NH2-terminated α-cristobalite SiO2(101) (4.9 NH2/nm²), RuO4 adsorbed, 1.63 nm² supercell, gas pressure 10 Pa | transition-state theory on HSE06-D3(BJ)//r2SCAN+rVV10 (remark: not checked against measurements; the slab has a lower form; the surface is metastable, as it has a lower form) | base-10 logarithm of the equilibrium fractional coverage of the intact adsorbate at 250 °C, without reactions: -8.0